Calculated properties

* ordered ZnSe₀.₅S₀.₂₅Te₀.₂₅ (space group Pmm2): PET-MAD-S 1.6 (machine-learned potential) energy of formation -0.82 eV per atom
* MgZn3CdO5 (space group Cm): PBEsol energy of formation -1.60 eV per atom
* NiZnSn₂ (space group P3̄m1): PBEsol energy of formation -0.19 eV per atom
* Y3TiO6 (space group R3): PBEsol (remark: doubtful: it includes the strain energy of another functional's geometry) energy of formation -3.42 eV per atom
* ordered Ba₂GeSe₂Te₀.₅S₁.₅ (space group Pm): r²SCAN energy of formation -1.59 eV per atom
* ordered W₀.₇₅Mo₀.₂₅SeTe₀.₂₅S₀.₇₅ (space group Pm): LDA+SOC (remark: doubtful: it includes the strain energy of another functional's geometry) energy of formation -0.69 eV per atom
* InAlO3 (space group Cm): LDA energy of formation -2.55 eV per atom
* In₆P₂SbAs₃ (space group Pm): r²SCAN energy of formation -0.34 eV per atom